DFT (r2SCAN) run on HfLa2O4 (Cmce) finished: density = 7.38 g/cc, cohesive energy = 7.01 eV atom⁻¹
DFT (r2SCAN) run on Mn2Ca2LiP3 (Cmcm) finished: density = 3.11 g/cc, cohesive energy = 3.79 eV atom⁻¹
DFT (r2SCAN) run on In2CaO2 (Cm) finished: density = 5.74 g/cc, formation energy with respect to competing phases = 102 meV per atom, cohesive energy = 4.33 eV atom⁻¹, D(EF) = 0.14 per eV per atom
DFT (r2SCAN) run on Ga2Ta2Zr3Si (Cmcm) finished: density = 9.04 g/cc, formation energy with respect to competing phases = 1 meV per atom, cohesive energy = 6.07 eV atom⁻¹, D(EF) = 0.32 per eV per atom
r2SCAN+rVV10 run on CuAuO4Se (P-1) finished: density = 7.28 g/cc, formation energy with respect to competing phases = 85 meV per atom, cohesive energy = 3.70 eV atom⁻¹
DFT (r2SCAN) run on Mo2SiO5 (P-1) finished: density = 5.89 g/cc, formation energy with respect to competing phases = 73 meV per atom, cohesive energy = 6.01 eV atom⁻¹
DFT (r2SCAN) run on CuY3O5 (P6_3/mmc) finished: density = 5.17 g/cc, formation energy with respect to competing phases = 232 meV per atom, cohesive energy = 6.46 eV atom⁻¹
DFT (r2SCAN) run on K9Ti9SbTe17 (P3m1) finished: density = 4.65 g/cc, formation energy with respect to competing phases = 42 meV per atom, cohesive energy = 3.52 eV atom⁻¹, D(EF) = 0.30 per eV per atom
DFT (r2SCAN) run on FeTi2B6 (P6/mmm) finished: density = 4.89 g/cc, formation energy with respect to competing phases = 59 meV per atom, cohesive energy = 6.43 eV atom⁻¹, D(EF) = 0.25 per eV per atom
r2SCAN+rVV10 run on YMoSbO7 (P-1) finished: density = 5.80 g/cc, formation energy with respect to competing phases = -9 meV per atom, cohesive energy = 5.77 eV atom⁻¹
DFT (r2SCAN) run on IrMg3O5 (C2/m) finished: density = 6.16 g/cc, formation energy with respect to competing phases = 131 meV per atom, cohesive energy = 5.11 eV atom⁻¹
r2SCAN+rVV10 run on patrónite (VS4) finished: density = 2.83 g/cc, formation energy with respect to competing phases = -28 meV per atom, cohesive energy = 4.11 eV atom⁻¹ [experiment: density 2.834 g/cm³ (patronite, calculated from cell, X-ray)]
r2SCAN+U run on NbWO5 (P2/m) finished: density = 6.21 g/cc, D(EF) = 0.093 per eV per atom
DFT (r2SCAN) run on SrSc2SiO6 (P212121) finished: density = 3.91 g/cc, formation energy with respect to competing phases = 82 meV per atom, cohesive energy = 6.64 eV atom⁻¹
r2SCAN+U run on Mn2Si3O8 (P-4) finished: density = 3.00 g/cc, formation energy with respect to competing phases = 67 meV per atom
r2SCAN+U run on MgTi14O25 (P1) finished: density = 3.86 g/cc, formation energy with respect to competing phases = -1 meV per atom
r2SCAN+U run on SrMnGa2O6 (C2/c) finished: density = 5.15 g/cc, formation energy with respect to competing phases = 17 meV per atom
DFT (PBEsol) run on SnPdCoSc (P4/nmm) finished: density = 8.68 g/cc, formation energy with respect to competing phases = 15 meV per atom, D(EF) = 0.39 per eV per atom
r2SCAN+U run on CuCdO2 (P2/c) finished: density = 7.41 g/cc, formation energy with respect to competing phases = 12 meV per atom, D(EF) = 0.03 per eV per atom
DFT (r2SCAN) run on Nb2TaC2 (P-3m1), no spin finished: density = 10.01 g/cc, cohesive energy = 7.80 eV atom⁻¹, D(EF) = 0.559 per eV per atom
DFT (r2SCAN) run on HgNaAs (P4/nmm) finished: density = 6.91 g/cc, formation energy with respect to competing phases = 100 meV per atom, cohesive energy = 1.72 eV atom⁻¹, D(EF) = 0.08 per eV per atom
r2SCAN+rVV10 run on NiAgPS4 (P2_1/c) finished: density = 3.97 g/cc, formation energy with respect to competing phases = 65 meV per atom, cohesive energy = 3.72 eV atom⁻¹
DFT (r2SCAN) run on SrRu2SiBi2 (P1) finished: density = 8.47 g/cc, formation energy with respect to competing phases = 84 meV per atom, cohesive energy = 4.43 eV atom⁻¹, D(EF) = 0.39 per eV per atom
DFT (r2SCAN) run on Al2Mn5W (P4/mmm) finished: density = 7.52 g/cc, formation energy with respect to competing phases = 38 meV per atom, cohesive energy = 4.06 eV atom⁻¹, D(EF) = 0.54 per eV per atom
r2SCAN+rVV10 run on Ir3Pt2P2 (Pmmn) finished: density = 16.83 g/cc, formation energy with respect to competing phases = 10 meV per atom, cohesive energy = 6.42 eV atom⁻¹, D(EF) = 0.35 per eV per atom
DFT (r2SCAN) run on Cr3Cs2H10 (C2/m) finished: density = 3.35 g/cc, cohesive energy = 2.48 eV atom⁻¹, D(EF) = 0.048 per eV per atom
DFT (r2SCAN) run on ScSrO (Cmcm) finished: density = 3.11 g/cc, formation energy with respect to competing phases = 50 meV per atom, cohesive energy = 4.98 eV atom⁻¹, D(EF) = 0.34 per eV per atom
DFT (r2SCAN) run on Pd5CoSi2 (P-4) finished: density = 9.59 g/cc, formation energy with respect to competing phases = 77 meV per atom, cohesive energy = 4.80 eV atom⁻¹, D(EF) = 0.37 per eV per atom
r2SCAN+rVV10 run on Co2Te3 (P-31c) finished: density = 8.02 g/cc, formation energy with respect to competing phases = 28 meV per atom, cohesive energy = 3.64 eV atom⁻¹, D(EF) = 0.32 per eV per atom
DFT (r2SCAN) run on NiCs2As2 (Cmcm) finished: density = 4.87 g/cc, formation energy with respect to competing phases = -34 meV per atom, cohesive energy = 2.89 eV atom⁻¹
vdW-DF-cx run on SiTe2 (P-3m1) finished: density = 5.85 g/cc, formation energy with respect to competing phases = 44 meV per atom, D(EF) = 0.55 per eV per atom [experiment: SiTe2 (phase not stated): density 4.39 g/cm³]
r2SCAN+U run on Cu2NiCl6 (C2/m) finished: density = 3.40 g/cc, formation energy with respect to competing phases = 18 meV per atom